Simulation summary

Cu(100) (clean surface), surface Cu atom (bonded to H and 8 Cu; level with the adsorbate-free surface's top heavy atom; one of 3 alike) beside reacted HCl (split into Cl (on Cu) and H (on Cu)), coverage 0.99 per nm² by PBEsol ΔSCF on r2SCAN+rVV10 geometries (remark: other products may be lower) -> core-level Cu 2p3/2 binding energy (from the Fermi level, calibrated to one measured line) 932.60 eV, core-level Cu 2p3/2 binding-energy shift (relative to the substrate's own line) -0.21 eV